Computed values

| Compound | Functional | Remark | Result |
|---|---|---|---|
| Pt(111)/matlockite-structured LaOBr(001) | r2SCAN+rVV10 | this method failed a lab check: a work of adhesion's change between two substrates | work of separation 0.53 J/m²; work of adhesion (at most twice the metal's surface energy) 0.53 J/m²; contact angle 138 degrees |
| PbFCl-type LaSF(001) grown on monoclinic In6S7(101) | r2SCAN+rVV10 | - | work of separation 0.50 J/m²; shortest distance across 2.71 Å; interface dipole -0.33 eV |